Relaxed structures from a DFT study of these cases:
- C on O's site with added H near the interface of amorphous SiO2 on amorphous InGaZnO4
- C on O's site near the interface of amorphous SiO2 on amorphous InGaZnO4

They can include metastable forms and reference structures, such as a clean host or a free molecule. Learned potentials proposed many of the starting structures, and made any amorphous part.

A periodic cell (CGa20In20O149Si35Zn20, charge +4), relaxed in r2SCAN:
245
Lattice="11 0 0 0 11 0 0 0 26.3236" pbc="T T T"
O 6.886 4.517 0.025
O 7.614 9.955 0.142
Si 9.304 10.083 0.092
O 4.652 10.226 0.261
O 6.702 1.871 0.415
O 1.54 7.437 0.528
O 9.723 0.539 0.567
Zn 8.796 2.143 0.648
O 4.634 3.748 0.597
Zn 0.457 5.761 0.55
Ga 6.266 0.13 0.708
O 2.129 2.478 0.725
O 1.967 10.358 0.802
In 5.417 5.786 0.931
O 9.549 5.971 1.009
O 9.99 9.016 1.14
O 6.646 7.464 1.181
Ga 0.909 8.757 1.832
Zn 3.004 3.865 1.928
In 8.643 7.549 1.894
In 1.823 0.993 2.161
O 9.035 3.209 2.235
O 1.065 4.729 2.189
Zn 4.554 9.422 2.504
O 6.066 10.819 2.493
O 4.294 5.428 2.679
O 2.691 8.473 2.81
Ga 10.69 3.638 2.877
O 10.95 7.503 3.07
O 0.694 10.257 3.148
O 6.012 2.885 3.176
O 3.472 10.942 3.25
O 0.453 2.047 3.368
O 3.145 2.548 3.406
Zn 7.846 2.505 3.541
Zn 3.662 7.019 3.69
O 8.181 8.592 3.663
Ga 5.548 4.552 3.775
Zn 0.828 5.939 3.827
In 4.993 1.228 3.914
O 7.019 5.672 3.906
Zn 7.366 10.3 3.865
Ga 2.237 9.851 4.119
O 5.135 8.272 4.162
O 8.528 0.826 4.293
O 10.36 4.575 4.506
In 10.646 0.608 4.654
Zn 6.822 7.453 4.8
In 9.986 8.214 4.776
O 2.407 6.198 4.929
Ga 2.542 2.243 5.12
O 6.085 10.88 5.236
O 1.776 0.574 5.367
O 4.774 4.644 5.444
In 8.408 5.01 5.371
O 7.321 3.194 5.578
O 2.689 9.024 5.685
O 8.558 7.047 5.844
O 10.685 9.841 5.786
O 4.269 1.942 5.854
Zn 4.937 9.311 5.869
O 0.179 7.043 6.141
O 1.871 3.583 6.245
O 10.146 1.877 6.32
Zn 10.878 3.695 6.298
Ga 3.149 5 6.254
In 7.955 1.293 6.387
Ga 1.913 7.529 6.47
Ga 5.636 3.535 6.693
O 6.159 7.934 6.812
In 1.956 10.504 7.209
O 9.447 4.829 7.288
O 8.192 10.468 7.34
O 3.022 6.399 7.436
Ga 4.492 0.99 7.528
O 4.275 10.162 7.498
O 6.126 1.842 7.582
O 6.593 4.938 7.634
Ga 10.038 6.657 7.561
Zn 10.039 9.826 7.612
Ga 7.497 8.806 7.726
O 4.01 3.91 7.883
O 2.751 1.255 8.147
O 1.607 8.65 8.194
Zn 10.371 1.689 8.344
Zn 5.623 6.602 8.257
O 9.185 8.145 8.303
O 8.495 2.241 8.412
Ga 2.411 3.024 8.425
O 0.289 0.005 8.481
Ga 7.983 4.056 8.543
O 0.577 3.256 8.715
O 0.366 6.177 8.835
Ga 6.739 1.518 9.379
In 2.312 6.953 9.392
O 4.384 7.624 9.449
O 6.8 9.122 9.425
In 4.728 9.629 9.625
O 5.011 0.721 9.679
Ga 10.816 4.653 9.665
Zn 4.838 4.123 9.784
O 6.632 3.338 9.896
O 8.978 4.785 9.952
Zn 0.961 9.605 9.953
O 3.136 3.032 10.23
O 6.34 6.138 10.412
O 3.547 5.576 10.608
In 8.371 9.716 10.595
O 2.849 10.106 10.716
O 7.693 0.743 10.752
O 10.353 10.262 10.846
In 3.209 1.114 10.97
O 1.405 7.966 11.1
Ga 7.976 5.827 11.154
Ga 4.84 6.79 11.25
O 0.583 4.912 11.337
O 9.88 2.401 11.38
Zn 2.436 4.275 11.53
O 9.081 7.207 11.591
In 7.854 2.694 11.701
Ga 10.679 0.79 11.874
O 1.365 1.496 12.013
O 4.739 8.507 12.037
O 5.818 2.496 12.304
In 0.176 6.822 12.364
O 7.46 9.511 12.479
Zn 10.681 3.704 12.579
O 7.687 4.653 12.57
In 2.687 8.887 12.715
O 3.721 1.133 13.073
O 4.693 5.789 13.16
Zn 8.496 8.089 13.217
Zn 7.97 0.184 13.443
O 2.235 6.822 13.403
Ga 5.694 9.361 13.427
O 9.936 10.899 13.406
Si 5.218 1.587 13.535
O 2.587 4.16 13.453
O 6.032 0.188 13.735
In 6.01 4.237 13.713
O 10.304 5.347 13.67
O 10.332 8.227 13.745
O 1.329 9.984 13.817
O 8.3 2.047 13.868
Si 3.199 5.62 13.929
In 2.017 2.037 13.999
O 10.93 2.521 14.091
Si 10.799 9.725 14.206
O 6.821 8.171 14.467
O 4.1 9.272 14.504
O 5.245 2.651 14.749
Si 9.531 2.332 14.905
Si 9.915 5.177 15.213
O 7.154 5.643 15.329
O 3.538 5.643 15.514
O 9.235 3.778 15.586
C 8.335 6.168 15.55
O 10.245 9.794 15.737
Si 7.023 7.365 15.801
O 2.252 2.299 15.951
O 9.71 1.305 16.112
Si 3.998 9.8 16.066
O 0.06 5.66 16.192
O 2.753 10.775 16.342
O 5.399 10.544 16.363
O 7.883 10.587 16.749
Si 9.49 10.832 16.729
Si 2.514 1.214 17.099
O 4.63 3.871 17.089
Si 3.583 5.088 17.053
O 6.298 7.541 17.145
O 3.915 8.578 17.127
Si 6.487 0.162 17.381
O 6.365 1.78 17.419
O 2.091 4.774 17.588
Si 0.622 5.442 17.701
O 3.822 1.557 18
Si 5.064 2.594 17.984
Si 4.877 7.649 18.019
O 1.264 1.134 18.1
O 4.229 6.195 18.053
O 10.08 10.691 18.205
O 0.696 6.942 18.298
O 10.588 4.519 18.529
O 6.279 10.626 18.891
Si 0.017 0.737 19.025
O 10.079 2.027 19.316
O 5.481 8.188 19.408
O 5.42 3.142 19.465
O 2.614 8.101 19.742
Si 10.34 3.538 19.806
Si 1.158 7.374 19.78
Si 5.7 9.685 20.058
O 0.539 0.042 20.371
O 3.124 4.054 20.38
O 0.124 8.415 20.46
O 1.288 6.019 20.641
O 4.206 10.034 20.584
O 0.664 3.488 20.717
Si 4.695 3.89 20.692
O 9.101 4.084 20.719
O 5.25 5.401 20.924
Si 1.782 4.559 21.109
Si 3.261 8.811 21.068
Si 0.566 9.739 21.312
O 6.635 9.74 21.362
O 4.025 7.651 21.91
O 2.049 9.453 21.911
O 4.896 3.042 22.051
Si 5.017 6.404 22.171
Si 8.788 3.936 22.298
O 6.481 6.979 22.503
O 7.483 3.033 22.551
O 10.616 10.001 22.563
O 1.983 4.656 22.702
O 5.957 0.844 22.887
O 8.901 8.052 22.897
Si 6.605 10.366 22.877
Si 6.043 2.439 23.007
O 10.111 3.355 23.028
O 8.544 5.387 23.065
Si 7.876 6.873 23.259
O 8.164 10.586 23.269
O 4.42 5.526 23.428
Si 9.364 9.53 23.415
Si 2.958 4.989 23.927
O 5.871 9.416 23.945
O 5.74 2.887 24.541
Si 10.564 3.36 24.579
O 0.735 2.281 24.814
O 2.985 3.615 24.806
O 2.357 6.247 24.779
O 7.611 6.919 24.877
O 9.777 9.523 24.978
O 2.822 9.019 25.097
O 2.985 0.847 25.18
O 10.884 4.867 25.17
Si 2.241 2.303 25.428
O 9.149 3.11 25.385
In 8.701 5.225 25.624
In 6.177 8.394 25.646
Si 2.748 7.506 25.72
Si 3.092 10.396 25.935
Si 5.931 3.195 26.105
O 4.303 7.244 26.217

A periodic cell (CGa20In20O149Si35Zn20, charge +1, net moment 1 μB), relaxed in r2SCAN:
245
Lattice="11 0 0 0 11 0 0 0 26.3236" pbc="T T T"
O 6.888 4.545 0.039
O 7.639 9.965 0.141
Si 9.338 10.09 0.092
O 4.732 10.284 0.113
O 6.714 1.886 0.386
O 9.763 0.556 0.48
O 1.553 7.459 0.535
Zn 8.837 2.155 0.606
O 4.639 3.755 0.57
Zn 0.455 5.771 0.591
Ga 6.294 0.148 0.724
O 2.145 2.485 0.736
O 2.078 10.402 0.827
In 5.417 5.802 0.956
O 9.553 6.019 1.01
O 10.015 9.028 1.149
O 6.647 7.484 1.168
In 8.65 7.579 1.906
Ga 0.934 8.726 1.898
Zn 3.019 3.862 1.968
In 1.907 0.988 2.212
O 9.076 3.216 2.196
O 1.085 4.722 2.197
O 6.085 10.778 2.491
O 4.322 5.393 2.699
Zn 4.637 9.37 2.682
O 2.726 8.447 2.838
Ga 10.717 3.6 2.879
O 10.976 7.481 3.095
O 6.033 2.832 3.171
O 0.749 10.24 3.162
O 3.528 10.914 3.337
O 0.499 2.022 3.381
O 3.18 2.523 3.439
Zn 7.889 2.471 3.485
O 8.185 8.531 3.693
Ga 5.578 4.496 3.796
Zn 3.685 6.987 3.75
O 7.037 5.617 3.924
Zn 0.833 5.909 3.883
Zn 7.429 10.274 3.859
In 5.059 1.193 4.002
O 8.583 0.807 4.237
O 5.155 8.218 4.25
Ga 2.269 9.817 4.164
O 10.392 4.532 4.509
In 10.665 0.586 4.672
In 9.984 8.156 4.814
O 2.436 6.134 4.946
Zn 6.852 7.392 4.87
Ga 2.575 2.192 5.158
O 6.189 10.879 5.282
O 1.78 0.542 5.421
In 8.425 4.929 5.384
O 4.796 4.566 5.466
O 7.321 3.13 5.587
O 2.662 8.986 5.728
O 10.575 9.825 5.796
O 4.277 1.875 5.925
O 8.615 6.943 5.882
Zn 5.05 9.305 5.954
O 0.213 6.99 6.147
In 7.938 1.2 6.347
O 10.124 1.855 6.307
O 1.909 3.537 6.28
Zn 10.908 3.642 6.311
Ga 3.179 4.962 6.269
Ga 1.921 7.498 6.538
Ga 5.673 3.482 6.741
O 6.226 7.919 6.917
O 9.482 4.74 7.292
In 2.031 10.47 7.268
O 3.022 6.334 7.468
Ga 10.021 6.599 7.537
O 8.168 10.487 7.506
Ga 4.543 0.957 7.646
O 6.177 1.797 7.622
O 6.649 4.881 7.646
O 4.269 10.137 7.566
Zn 10.039 9.819 7.67
O 4.062 3.876 7.934
Ga 7.525 8.801 7.869
O 1.634 8.585 8.223
O 2.802 1.245 8.289
Zn 10.411 1.64 8.31
Zn 5.708 6.564 8.316
O 9.217 8.097 8.318
O 8.531 2.149 8.483
Ga 2.443 3.035 8.459
O 0.356 10.976 8.457
Ga 8.025 3.973 8.56
O 0.606 3.223 8.712
O 0.372 6.143 8.838
Ga 6.887 1.378 9.422
In 2.323 6.893 9.432
O 4.387 7.605 9.451
O 6.828 9.046 9.579
O 5.092 0.677 9.71
Ga 10.852 4.608 9.678
In 4.758 9.595 9.716
O 6.679 3.25 9.891
Zn 4.884 4.064 9.857
O 9.01 4.818 9.916
Zn 0.943 9.55 9.934
O 3.126 3.072 10.295
O 6.352 6.111 10.359
O 3.58 5.573 10.664
O 2.82 10.086 10.71
O 10.278 10.156 10.743
O 7.734 0.607 10.945
In 3.135 1.11 10.861
In 8.379 9.365 10.894
Ga 7.992 5.832 11.123
Ga 4.879 6.826 11.231
O 1.409 7.923 11.155
O 9.878 2.461 11.294
O 0.668 4.894 11.325
Ga 10.512 0.756 11.638
O 9.012 7.288 11.557
In 7.852 2.678 11.682
Zn 2.531 4.283 11.7
O 1.247 1.316 11.879
O 4.712 8.578 11.996
O 5.757 2.552 12.261
In 0.079 6.816 12.305
O 7.749 4.622 12.493
Zn 10.787 3.658 12.576
In 2.625 8.988 12.684
O 7.441 9.278 12.828
O 3.616 1.218 12.97
O 4.892 5.919 13.068
Zn 7.843 0.197 13.273
O 9.823 10.936 13.253
Si 5.113 1.629 13.469
Ga 5.585 9.351 13.494
O 5.915 0.206 13.589
O 2.799 4.394 13.596
O 10.467 5.312 13.639
O 2.433 7.049 13.575
Zn 8.361 7.795 13.625
O 10.368 8.299 13.62
In 6.107 4.193 13.699
O 8.224 2.055 13.825
Si 3.429 5.835 13.849
O 1.225 10.188 13.855
In 1.737 1.341 13.964
O 10.895 2.433 14.056
Si 10.657 9.799 14.101
O 3.836 9.583 14.46
O 5.239 2.636 14.722
Si 9.468 2.373 14.838
C 8.158 6.302 14.807
O 5.915 8.08 14.765
Si 9.66 5.308 15.057
O 6.899 5.651 15.115
O 9.177 3.827 15.473
O 4.178 5.963 15.516
Si 5.788 6.781 15.601
O 10.091 9.868 15.627
O 2.245 2.031 15.775
O 9.621 1.378 16.087
Si 3.907 9.823 16.076
O 10.649 5.886 16.195
O 5.253 10.676 16.344
O 2.628 10.616 16.655
O 7.777 10.679 16.719
Si 9.378 10.896 16.654
O 1.986 4.978 16.978
Si 3.566 5.22 17.028
O 4.014 8.505 17.026
Si 2.437 1.178 17.104
O 4.532 3.96 17.078
O 6.068 6.958 17.163
Si 6.388 0.238 17.331
O 6.278 1.858 17.389
Si 0.516 5.545 17.489
Si 4.981 2.659 17.948
O 3.723 1.656 17.988
O 1.179 1.278 18.103
Si 4.838 7.566 18.055
O 10.02 10.744 18.119
O 3.892 6.249 18.228
O 0.751 6.957 18.241
O 10.73 4.506 18.457
O 6.206 10.702 18.851
Si 10.931 0.78 18.972
O 10.007 2.072 19.314
O 5.384 3.211 19.417
O 5.511 8.226 19.356
Si 10.361 3.584 19.747
Si 1.176 7.381 19.728
O 2.608 8.158 19.714
Si 5.696 9.726 20.015
O 0.445 0.039 20.304
O 3.103 4.045 20.366
O 0.123 8.405 20.414
O 1.312 6.039 20.607
O 4.207 10.058 20.566
O 0.659 3.5 20.698
Si 4.68 3.925 20.672
O 9.144 4.174 20.669
O 5.194 5.45 20.893
Si 3.244 8.855 21.047
Si 1.77 4.576 21.097
Si 0.528 9.747 21.257
O 6.646 9.8 21.308
O 3.996 7.689 21.892
O 2.023 9.516 21.857
O 4.934 3.073 22.018
Si 4.986 6.438 22.158
Si 8.817 3.99 22.251
O 7.52 3.055 22.473
O 6.457 6.995 22.469
O 10.607 9.98 22.532
O 1.973 4.69 22.685
Si 6.629 10.393 22.845
O 5.984 0.878 22.875
O 8.863 8.076 22.87
Si 6.087 2.477 22.983
O 10.137 3.428 22.997
O 8.528 5.428 23.003
Si 7.846 6.893 23.245
O 8.188 10.623 23.23
O 4.395 5.55 23.402
Si 9.358 9.536 23.408
Si 2.932 5.029 23.927
O 5.924 9.399 23.882
O 5.795 2.95 24.508
Si 10.55 3.423 24.572
O 2.352 6.311 24.746
O 0.719 2.334 24.819
O 2.962 3.658 24.802
O 7.581 6.923 24.856
O 9.769 9.495 24.963
O 2.97 0.889 25.144
O 2.83 9.057 25.095
O 10.891 4.911 25.175
O 9.113 3.154 25.32
Si 2.225 2.337 25.441
In 8.705 5.256 25.654
Si 2.75 7.545 25.725
In 6.165 8.446 25.654
Si 3.14 10.445 25.918
Si 5.948 3.22 26.096
O 4.305 7.256 26.203

A periodic cell (CGa20In20O149Si35Zn20, charge -3, net moment 1 μB), relaxed in r2SCAN:
245
Lattice="11 0 0 0 11 0 0 0 26.3236" pbc="T T T"
O 4.763 10.35 0.008
O 7.618 9.99 0.125
Si 9.308 10.064 0.093
O 9.773 0.544 0.364
O 6.742 1.901 0.387
O 1.527 7.502 0.497
Zn 8.859 2.137 0.628
O 4.624 3.715 0.579
Zn 0.458 5.79 0.613
Ga 6.288 0.169 0.736
O 2.127 2.523 0.732
O 2.126 10.476 0.803
In 5.378 5.817 0.958
O 9.564 6.027 1.027
O 6.641 7.487 1.154
O 9.973 9.035 1.18
Ga 0.906 8.704 1.942
Zn 2.998 3.889 2.004
In 8.624 7.549 1.981
In 1.929 1.009 2.225
O 9.06 3.246 2.179
O 1.08 4.745 2.204
O 6.095 10.782 2.494
O 4.295 5.389 2.701
Zn 4.675 9.35 2.733
O 2.696 8.443 2.837
Ga 10.706 3.618 2.877
O 10.945 7.473 3.107
O 0.754 10.251 3.144
O 6.033 2.856 3.167
O 0.449 2.009 3.318
O 3.552 10.909 3.33
O 3.159 2.524 3.448
Zn 7.89 2.495 3.501
Ga 5.598 4.529 3.794
Zn 3.678 6.992 3.752
O 8.168 8.548 3.751
O 7.061 5.654 3.925
Zn 0.814 5.915 3.938
Zn 7.432 10.299 3.898
In 5.071 1.207 4.018
O 8.588 0.833 4.247
Ga 2.274 9.834 4.158
O 5.149 8.205 4.284
O 10.403 4.524 4.523
In 10.671 0.612 4.688
In 9.977 8.188 4.843
Zn 6.849 7.4 4.937
O 2.441 6.14 4.953
Ga 2.607 2.219 5.194
O 6.182 10.889 5.306
O 1.794 0.574 5.401
In 8.442 4.94 5.399
O 4.815 4.593 5.463
O 7.312 3.152 5.606
O 2.703 9.011 5.719
O 10.674 9.835 5.801
O 4.306 1.893 5.94
O 8.634 6.954 5.939
Zn 5.047 9.308 5.992
O 0.224 6.992 6.129
O 10.124 1.873 6.327
O 1.916 3.563 6.3
Ga 3.207 4.995 6.294
In 7.937 1.234 6.381
Zn 10.912 3.66 6.361
Ga 1.924 7.533 6.531
Ga 5.681 3.512 6.758
O 6.245 7.935 6.958
O 9.477 4.75 7.33
In 2.061 10.495 7.257
O 8.238 10.483 7.445
O 3.057 6.398 7.456
Ga 10.021 6.624 7.538
O 4.293 10.144 7.612
Ga 4.58 0.96 7.688
O 6.191 1.836 7.674
O 6.631 4.908 7.707
Zn 10.099 9.825 7.674
O 4.053 3.918 7.902
Ga 7.557 8.833 7.883
O 1.617 8.618 8.19
O 2.824 1.266 8.255
Zn 10.405 1.657 8.337
O 0.395 0.019 8.45
Ga 2.44 3.048 8.434
Zn 5.717 6.611 8.403
O 9.251 8.131 8.356
O 8.534 2.183 8.533
Ga 8.014 4.016 8.626
O 0.598 3.246 8.723
O 0.391 6.153 8.793
In 2.336 6.937 9.413
Ga 6.903 1.435 9.519
O 4.393 7.63 9.504
O 6.886 9.13 9.594
Ga 10.815 4.653 9.666
O 5.121 0.695 9.75
Zn 4.896 4.11 9.829
In 4.804 9.599 9.799
O 6.679 3.3 9.956
O 8.979 4.908 9.962
Zn 0.983 9.62 9.952
O 3.183 3.056 10.229
O 6.354 6.182 10.468
O 3.576 5.552 10.584
O 10.32 10.299 10.72
O 2.861 10.125 10.755
In 3.164 1.137 10.901
In 8.471 9.385 10.895
O 7.773 0.695 11.03
O 1.45 7.998 11.085
Ga 7.993 5.898 11.247
O 9.837 2.598 11.343
O 0.666 4.952 11.273
Ga 4.82 6.746 11.362
Ga 10.536 0.907 11.622
Zn 2.499 4.257 11.568
O 9.095 7.327 11.608
In 7.816 2.812 11.817
O 1.261 1.554 11.855
O 4.749 8.524 12.056
In 0.226 6.847 12.326
O 5.768 2.587 12.358
Zn 10.844 3.743 12.605
O 7.633 4.742 12.635
In 2.666 8.986 12.73
O 7.574 9.3 12.822
O 3.645 1.186 12.983
O 4.583 5.736 13.105
O 9.9 0.084 13.223
Zn 7.873 0.242 13.203
O 2.224 6.918 13.412
O 5.936 0.138 13.546
Si 5.15 1.579 13.5
O 2.45 4.204 13.47
O 10.636 8.511 13.492
O 10.422 5.387 13.59
Zn 8.673 7.918 13.637
Ga 5.721 9.224 13.559
O 1.378 10.426 13.806
O 8.223 2.078 13.899
Si 3.117 5.64 13.906
In 1.828 1.667 13.95
In 5.996 4.263 13.959
Si 10.825 10.001 14.031
O 10.889 2.549 14.129
O 3.916 9.4 14.478
O 5.184 2.51 14.795
O 6.142 7.95 14.753
Si 9.448 2.508 14.887
Si 9.784 5.45 15.097
C 8.62 6.796 15.194
O 9.106 3.997 15.414
O 3.362 5.67 15.513
O 6.251 5.391 15.584
O 10.245 10.052 15.562
Si 6.893 6.86 15.682
O 2.193 1.981 15.901
O 0.068 5.581 16.099
Si 3.994 9.714 16.071
O 9.607 1.535 16.174
O 5.297 10.66 16.266
O 2.69 10.497 16.632
O 7.834 10.697 16.593
Si 9.425 10.989 16.59
Si 3.558 5.117 17.017
Si 2.475 1.035 17.14
O 4.417 3.769 17.065
O 4.201 8.465 17.065
O 6.627 7.341 17.235
Si 6.438 0.182 17.257
O 6.311 1.791 17.422
Si 0.562 5.434 17.601
O 2.073 4.862 17.655
Si 4.965 2.551 17.935
Si 5.184 7.501 17.914
O 3.778 1.457 18.031
O 4.329 6.137 18.023
O 9.995 10.73 18.08
O 1.251 1.085 18.202
O 0.546 6.931 18.257
O 10.564 4.492 18.481
O 6.3 10.551 18.751
Si 10.915 0.704 18.983
O 10.017 2.016 19.302
O 5.352 3.112 19.421
O 5.561 8.099 19.395
O 2.536 8.1 19.613
Si 10.309 3.532 19.75
Si 1.103 7.341 19.698
Si 5.741 9.625 19.934
O 3.094 3.988 20.436
O 4.23 9.991 20.424
O 0.297 10.977 20.37
O 0.087 8.348 20.465
O 1.3 6.002 20.573
O 0.625 3.48 20.683
Si 4.678 3.852 20.666
O 9.081 4.07 20.682
O 5.225 5.367 20.869
Si 3.251 8.799 20.898
Si 1.742 4.548 21.091
Si 0.529 9.684 21.287
O 6.651 9.791 21.255
O 3.975 7.634 21.774
O 2.073 9.503 21.75
O 4.938 3.01 22.021
Si 4.973 6.401 22.086
Si 8.789 3.947 22.27
O 6.431 6.965 22.433
O 7.514 2.999 22.533
O 10.708 9.853 22.642
O 1.896 4.697 22.685
O 8.845 8.034 22.825
Si 6.671 10.351 22.795
O 6.004 0.825 22.883
O 8.493 5.406 22.949
Si 6.071 2.423 23.008
O 10.125 3.423 23.007
O 8.247 10.591 23.134
Si 7.816 6.863 23.221
O 4.345 5.543 23.334
Si 9.366 9.467 23.409
O 6.004 9.335 23.827
Si 2.881 5.079 23.9
O 5.745 2.89 24.52
Si 10.548 3.453 24.583
O 2.325 6.402 24.665
O 0.725 2.369 24.803
O 2.933 3.736 24.811
O 7.571 6.903 24.826
O 9.695 9.395 24.977
O 2.977 0.957 25.101
O 2.821 9.118 25.066
O 10.894 4.944 25.16
O 9.125 3.173 25.343
Si 2.225 2.391 25.446
In 8.69 5.269 25.701
Si 2.728 7.603 25.693
In 6.16 8.459 25.658
Si 3.158 10.512 25.887
Si 5.931 3.209 26.104
O 4.274 7.277 26.164
O 6.843 4.56 26.303

A periodic cell (CGa20In20O149Si35Zn20, charge -2, net moment 2 μB), relaxed in r2SCAN:
245
Lattice="11 0 0 0 11 0 0 0 26.3236" pbc="T T T"
O 6.862 4.549 0
O 4.757 10.32 0.041
O 7.619 9.973 0.14
Si 9.311 10.067 0.092
O 9.759 0.547 0.391
O 6.729 1.892 0.397
O 1.539 7.485 0.512
Zn 8.848 2.143 0.634
O 4.631 3.733 0.579
Zn 0.451 5.784 0.611
Ga 6.288 0.157 0.738
O 2.149 2.509 0.738
O 2.113 10.449 0.812
In 5.393 5.806 0.952
O 9.551 6.029 1.009
O 6.639 7.481 1.159
O 9.986 9.036 1.173
In 8.63 7.563 1.947
Ga 0.927 8.71 1.929
Zn 3.003 3.883 2.002
In 1.928 1.002 2.223
O 9.058 3.24 2.193
O 1.077 4.736 2.203
O 6.094 10.774 2.498
O 4.312 5.391 2.699
Zn 4.669 9.355 2.735
O 2.721 8.446 2.838
Ga 10.707 3.61 2.881
O 10.963 7.471 3.094
O 0.76 10.242 3.147
O 6.03 2.843 3.167
O 0.451 2.001 3.317
O 3.55 10.914 3.331
O 3.159 2.526 3.451
Zn 7.888 2.488 3.508
O 8.175 8.544 3.72
Ga 5.596 4.515 3.795
Zn 3.687 6.989 3.76
O 7.058 5.637 3.921
Zn 0.817 5.91 3.934
Zn 7.436 10.291 3.897
In 5.072 1.199 4.024
Ga 2.277 9.835 4.163
O 8.588 0.826 4.252
O 5.16 8.202 4.283
O 10.4 4.521 4.521
In 10.673 0.61 4.687
In 9.982 8.18 4.819
O 2.446 6.128 4.944
Zn 6.857 7.394 4.924
Ga 2.611 2.211 5.196
O 6.186 10.879 5.302
O 1.795 0.564 5.402
In 8.439 4.934 5.398
O 4.815 4.584 5.46
O 7.317 3.146 5.592
O 2.703 9.003 5.715
O 10.646 9.831 5.782
O 4.31 1.885 5.939
O 8.633 6.949 5.898
Zn 5.058 9.301 5.999
O 0.225 6.989 6.11
O 10.13 1.875 6.32
O 1.918 3.56 6.29
Ga 3.208 4.991 6.294
In 7.949 1.239 6.388
Zn 10.918 3.66 6.367
Ga 1.921 7.53 6.531
Ga 5.679 3.51 6.761
O 6.258 7.934 6.958
O 9.48 4.755 7.312
In 2.077 10.489 7.263
O 3.054 6.396 7.449
Ga 10.033 6.617 7.526
O 8.238 10.488 7.451
O 4.294 10.142 7.607
Ga 4.587 0.955 7.701
O 6.196 1.838 7.664
O 6.64 4.91 7.687
Zn 10.104 9.82 7.665
O 4.054 3.919 7.898
Ga 7.561 8.837 7.892
O 2.825 1.269 8.245
O 1.607 8.615 8.178
Zn 10.41 1.655 8.337
O 9.256 8.123 8.317
O 0.398 0.017 8.43
Ga 2.443 3.049 8.437
Zn 5.726 6.614 8.412
O 8.54 2.192 8.517
Ga 8.012 4.02 8.625
O 0.599 3.251 8.711
O 0.401 6.144 8.774
In 2.336 6.943 9.411
Ga 6.906 1.44 9.513
O 4.39 7.636 9.493
O 6.894 9.123 9.601
O 5.122 0.693 9.733
Ga 10.815 4.655 9.666
Zn 4.898 4.112 9.844
In 4.811 9.596 9.822
O 6.681 3.303 9.943
O 8.979 4.932 9.941
Zn 0.974 9.627 9.956
O 3.183 3.058 10.225
O 6.342 6.173 10.455
O 3.57 5.555 10.574
O 2.857 10.131 10.744
O 10.313 10.325 10.701
In 3.155 1.141 10.906
In 8.459 9.428 10.922
O 7.768 0.696 11.014
O 1.443 8.004 11.075
Ga 7.989 5.909 11.239
O 9.828 2.614 11.331
O 0.66 4.962 11.268
Ga 4.815 6.744 11.366
Ga 10.531 0.925 11.624
Zn 2.493 4.262 11.565
O 9.079 7.345 11.601
O 1.255 1.571 11.847
In 7.809 2.806 11.823
O 4.748 8.533 12.041
O 5.758 2.589 12.337
In 0.22 6.857 12.326
Zn 10.831 3.759 12.607
O 7.627 4.746 12.618
In 2.659 8.991 12.735
O 7.571 9.319 12.84
O 3.636 1.195 12.977
O 4.577 5.736 13.093
O 9.893 0.09 13.212
Zn 7.87 0.246 13.268
O 2.223 6.923 13.399
O 5.925 0.147 13.537
Si 5.143 1.589 13.488
O 2.441 4.208 13.463
O 10.634 8.525 13.48
O 10.415 5.402 13.588
Zn 8.67 7.927 13.641
Ga 5.709 9.232 13.564
O 1.374 10.44 13.79
O 8.216 2.088 13.902
Si 3.113 5.643 13.902
In 1.825 1.688 13.952
In 5.999 4.274 13.961
Si 10.823 10.013 14.026
O 10.878 2.553 14.118
O 3.912 9.406 14.472
O 6.128 7.925 14.718
O 5.183 2.522 14.78
Si 9.445 2.52 14.891
Si 9.782 5.463 15.102
C 8.617 6.808 15.197
O 9.101 4.009 15.408
O 3.364 5.669 15.506
O 6.256 5.39 15.589
O 10.242 10.066 15.553
Si 6.886 6.865 15.678
O 2.19 2 15.899
O 0.065 5.588 16.102
Si 3.983 9.723 16.07
O 9.604 1.544 16.173
O 5.298 10.652 16.261
O 2.681 10.514 16.616
O 7.832 10.703 16.583
Si 9.423 10.998 16.59
Si 3.556 5.117 17.014
Si 2.468 1.049 17.137
O 4.417 3.771 17.061
O 4.179 8.469 17.06
O 6.611 7.366 17.219
Si 6.436 0.182 17.256
O 6.305 1.79 17.414
O 2.071 4.859 17.648
Si 0.561 5.435 17.604
Si 4.963 2.553 17.934
Si 5.17 7.511 17.908
O 3.774 1.46 18.027
O 4.325 6.14 18.015
O 9.992 10.737 18.079
O 1.241 1.1 18.194
O 0.549 6.929 18.263
O 10.563 4.492 18.485
O 6.3 10.553 18.751
Si 10.912 0.711 18.985
O 10.009 2.019 19.313
O 5.352 3.11 19.42
O 5.551 8.104 19.39
O 2.538 8.098 19.621
Si 1.105 7.339 19.704
Si 10.306 3.535 19.756
Si 5.735 9.628 19.933
O 3.092 3.979 20.439
O 4.226 9.995 20.428
O 0.305 10.978 20.364
O 0.088 8.346 20.469
O 1.304 6.001 20.58
O 0.622 3.48 20.69
Si 4.678 3.849 20.665
O 9.085 4.084 20.697
O 5.218 5.367 20.868
Si 3.251 8.801 20.904
Si 1.743 4.544 21.093
Si 0.53 9.685 21.285
O 6.641 9.788 21.26
O 3.98 7.64 21.784
O 2.071 9.502 21.758
O 4.944 3.013 22.024
Si 4.971 6.4 22.085
Si 8.795 3.943 22.282
O 6.437 6.955 22.432
O 7.521 2.994 22.541
O 10.701 9.86 22.636
O 1.901 4.689 22.691
O 8.85 8.027 22.841
Si 6.661 10.348 22.797
O 5.999 0.824 22.898
Si 6.074 2.423 23.008
O 10.131 3.414 23.018
O 8.498 5.394 22.996
O 8.236 10.583 23.143
Si 7.814 6.86 23.228
O 4.351 5.542 23.34
Si 9.365 9.469 23.407
O 5.991 9.335 23.837
Si 2.892 5.058 23.9
O 5.754 2.896 24.525
Si 10.553 3.437 24.591
O 2.335 6.366 24.695
O 0.727 2.351 24.825
O 2.945 3.708 24.806
O 7.557 6.904 24.835
O 9.699 9.407 24.977
O 2.981 0.932 25.119
O 2.827 9.093 25.078
O 10.895 4.929 25.173
O 9.126 3.164 25.349
Si 2.233 2.372 25.447
In 8.693 5.263 25.67
Si 2.737 7.578 25.703
In 6.159 8.452 25.654
Si 3.155 10.485 25.898
Si 5.936 3.208 26.105
O 4.286 7.265 26.178
